DFT results

Calculations on HfCl4 adsorbed on a full inhibitor layer of diethyl disulfide (bound by Et2S2 → 2 C2H5S*; 2.7 per nm²), less one molecule per cell, on bare copper(111) (surface cell area 1.48 nm²) with r2SCAN+rVV10 (remark: not checked against measurements; the inhibitors move aside, over an unknown barrier; the reference layer relaxed to a lower form) yield an E_ads of the molecule (negative = bound) of -1.79 eV.
With rev-vdW-DF2//r2SCAN+rVV10, we obtain for Hf(NO3)4 adsorbed on a full inhibitor layer of acetic acid (bound by AcOH + OH* → C2H3O2* + H2O; 6.7 per nm²), less one molecule per cell, on amorphous HfO2 surface with an OH density of 6.7 nm⁻² (surface cell area 1.19 nm²) (remark: not checked against measurements; includes a rearrangement of the surface; one patch of a glass that a learned potential made) an E_ads of the molecule (negative = bound) of -1.36 eV.
Calculations on (tert-butylimido)tris(dimethylamido)tantalum adsorbed on a full inhibitor layer of butanethiol (bound by BuSH → C4H9S* + ½ H2; 6.1 per nm²) on bare W(110) (1.48 nm² cell) with rev-vdW-DF2//r2SCAN+rVV10 (remark: not checked against measurements) yield an E_ads of the molecule (negative = bound) of -0.52 eV.
Calculations on tris(acetylacetonato)ruthenium adsorbed on a full inhibitor layer of aniline (bound by aniline → C6H6N* + ½ H2; 1.9 per nm²) on bare Ru(0001) (1.57 nm² cell) with r2SCAN+rVV10 (remark: not checked against measurements; it binds more strongly between the inhibitors) yield an E_ads of the molecule (negative = bound) of -1.06 eV.
With ωB97M-V//r2SCAN+rVV10, we obtain for bis(ethylcyclopentadienyl)ruthenium adsorbed on a full inhibitor layer of (dimethylamino)dimethyl(3,3,3-trifluoropropyl)silane (bound by SiMe2(C2H4CF3)(NMe2) + H* → SiC5H10F3* + C2H7N; 2.1 per nm²), less one molecule per cell, on amorphous SiO2 surface with an OH density of 4.1 nm⁻² (surface cell area 1.45 nm²) (remark: not checked against measurements; one patch of a glass that a learned potential made; the slab has a lower form) an E_ads of the molecule (negative = bound) of -1.28 eV.
With rev-vdW-DF2//r2SCAN+rVV10, we obtain for SiH3(NSi2H6) adsorbed on a full inhibitor layer of aniline (bound by aniline → C6H6N* + ½ H2; 4.5 per nm²) on bare TiN(100) (1.78 nm² cell) (remark: not checked against measurements; its electronic state is in doubt) an E_ads of the molecule (negative = bound) of -0.31 eV.
With ωB97M-V//r2SCAN+rVV10, we obtain for diethylzinc adsorbed on a full inhibitor layer of (dimethylamino)trimethylsilane (bound by SiMe3(NMe2) + H* → SiC3H9* + C2H7N; 2.7 per nm²), less one molecule per cell, on amorphous Al2O3 surface with an OH density of 7.2 nm⁻² (surface cell area 1.11 nm²) (remark: not checked against measurements; one patch of a glass that a learned potential made; the slab has a lower form) an E_ads of the molecule (negative = bound) of -1.28 eV.
Calculations on tetrakis(ethylmethylamido)hafnium adsorbed on Mo(110)-(2×1)-O (0.5 ML, threefold hollow sites) (surface cell area 1.12 nm²) with RPBE//r2SCAN+rVV10 (remark: not checked against measurements; crowded by its periodic images) yield an E_ads of the molecule (negative = bound) of 1.53 eV.